Computed values

DD-PBE0 on r²SCAN geometries gives an extra Mg atom in amorphous SiO2 of ordinary density, built by bond switching (charge +1, Fermi level at mid-gap, mean over cells' lowest sites) (remark: not checked against measurements; the glass is a bond-switching model) a solution energy relative to an isolated Mg atom of -1.39 eV.